Compound & Case & Method & Remark & ¹⁷O C_Q [MHz] \\
\hline
non-crystalline InGaZnO$_4$ & O atom (bonded to 1 In and 3 Ga; 2.39 Å from the defect) at interstitial H (charge -1; as H on metal; nearest metals Ga at 1.6 Å, Ga at 2.6 Å, In at 2.7 Å, Zn at 2.9 Å and Ga at 3.0 Å) & HSE06 on r2SCAN geometries & such values missed their lab check; a learned potential made the glass; usually not the lowest form at this charge & -1.77 \\